Calculated properties

orthorhombic iron nickel telluride FeNi2Te [Cmcm]
functional: DFT-r2SCAN
density: 8.21 g/cm³
energy above competing phases: 87 meV/atom
cohesive energy: 4.13 eV/atom
states at Fermi level: 0.69 per eV per atom

tetragonal intermetallic KCa2Au4 [I4/mmm]
functional: DFT-r2SCAN
density: 8.73 g/cm³
cohesive energy: 3.30 eV/atom
states at Fermi level: 0.34 per eV per atom

V8Ge5C4 [P-6m2]
functional: DFT-r2SCAN
density: 6.59 g/cm³
energy above competing phases: 20 meV/atom
cohesive energy: 5.60 eV/atom
states at Fermi level: 0.58 per eV per atom

orthorhombic Sc3HfCN4 [Cmmm]
functional: DFT-r2SCAN
density: 5.07 g/cm³
energy above competing phases: 287 meV/atom
cohesive energy: 6.68 eV/atom

tetragonal intermetallic Mg2Ti3Pt23 [P4mm]
functional: DFT-r2SCAN
density: 18.34 g/cm³
energy above competing phases: 14 meV/atom
cohesive energy: 5.91 eV/atom
states at Fermi level: 0.78 per eV per atom

rhombohedral titanium aluminum carbide Ti4Al2C3 [R-3m]
functional: DFT-r2SCAN
density: 4.16 g/cm³
cohesive energy: 6.21 eV/atom
states at Fermi level: 0.198 per eV per atom

monoclinic vanadium oxide V4O9 [C2/m]
functional: r2SCAN+U+rVV10
density: 3.74 g/cm³
energy above competing phases: 46 meV/atom
states at Fermi level: 0.20 per eV per atom
measured: V4O9 (orthorhombic, Pnma): density 3.77 g/cm³ (X-ray density)

Y3HfZn10 [Immm]
functional: DFT-r2SCAN
density: 7.15 g/cm³
energy above competing phases: 40 meV/atom
cohesive energy: 2.74 eV/atom
states at Fermi level: 0.59 per eV per atom

Zr3Au4Sn4 [P-43m]
functional: DFT-r2SCAN
density: 9.55 g/cm³
energy above competing phases: 20 meV/atom
cohesive energy: 4.48 eV/atom

hexagonal intermetallic HfNi2Zn3 [P6/mmm]
functional: DFT-r2SCAN
density: 9.86 g/cm³
energy above competing phases: 13 meV/atom
cohesive energy: 3.67 eV/atom
states at Fermi level: 0.69 per eV per atom

NaLi5Co8Al10 [P4mm]
functional: DFT-PBEsol
density: 3.88 g/cm³
energy above competing phases: 38 meV/atom
states at Fermi level: 0.43 per eV per atom

tetragonal sodium thallium cadmium telluride NaTlCd2Te4 [I-42m]
functional: r2SCAN+rVV10
density: 5.45 g/cm³
energy above competing phases: 68 meV/atom
cohesive energy: 2.50 eV/atom

trigonal ordered Mg0.2Zn0.8S [P3m1]
functional: DFT-r2SCAN
density: 3.67 g/cm³
energy above competing phases: 18 meV/atom
cohesive energy: 3.34 eV/atom

tetragonal yttrium cobalt germanide YCoGe [P4/nmm]
functional: DFT-r2SCAN
density: 6.56 g/cm³
energy above competing phases: 7 meV/atom
cohesive energy: 4.89 eV/atom
states at Fermi level: 0.32 per eV per atom

tetragonal CsPdCu4AuP2 [P4/mmm]
functional: DFT-r2SCAN
density: 7.26 g/cm³
cohesive energy: 3.68 eV/atom
states at Fermi level: 0.27 per eV per atom

triclinic lithium vanadium oxide Li3V4O12 [P-1]
functional: r2SCAN+rVV10
density: 3.69 g/cm³
energy above competing phases: 76 meV/atom
cohesive energy: 5.51 eV/atom

Ti2BC [P-3m1], no spin
functional: DFT-r2SCAN
density: 4.60 g/cm³
cohesive energy: 6.72 eV/atom
states at Fermi level: 0.46 per eV per atom

cubic zinc tantalum nitride ZnTa2N4 [Fd-3m]
functional: DFT-r2SCAN
density: 9.66 g/cm³
energy above competing phases: 30 meV/atom
cohesive energy: 6.21 eV/atom

HfAl4C4 [P-3m1]
functional: DFT-r2SCAN
density: 5.29 g/cm³
energy above competing phases: 12 meV/atom
cohesive energy: 6.09 eV/atom
states at Fermi level: 0.12 per eV per atom

BaPtGe [P213]
functional: DFT-r2SCAN
density: 8.59 g/cm³
energy above competing phases: -177 meV/atom
cohesive energy: 4.89 eV/atom
states at Fermi level: 0.20 per eV per atom

tetragonal ordered CuSe0.5S0.5 [P-4m2]
functional: DFT-r2SCAN
density: 5.32 g/cm³
energy above competing phases: 16 meV/atom
cohesive energy: 3.55 eV/atom
states at Fermi level: 0.82 per eV per atom

triclinic SrCa(O2)(OH)2 [P-1]
functional: DFT-r2SCAN
density: 3.21 g/cm³
cohesive energy: 4.51 eV/atom

trigonal TlSiAsO6 [P312]
functional: r2SCAN+rVV10
density: 7.14 g/cm³
energy above competing phases: 3 meV/atom
cohesive energy: 4.81 eV/atom

Th8Zn5Ga3Si10 [P3m1]
functional: DFT-r2SCAN
density: 8.16 g/cm³
energy above competing phases: 42 meV/atom
cohesive energy: 4.83 eV/atom
states at Fermi level: 0.47 per eV per atom